compound  symmetry  theory  remark  result
Pt<sub>2</sub>Rh<sub>2</sub>TiScMg<sub>2</sub>  P-42m  hybrid DFT (HSE06)  -  density of states within about 0.4 eV of the Fermi level 0.373 states/eV per atom
Nb<sub>4</sub>Li<sub>12</sub>PO<sub>13</sub>  P1  DFT (PBEsol)  doubtful  largest spin moment on one atom 0.118 μB